Q: What does SCAN give for PbS2 [I4/mcm] (+1% biaxial strain in the (100) plane)?
A: The strain energy is 0.985 meV per atom and the direction-averaged in-plane stress σip (positive for tension) is 0.678 GPa.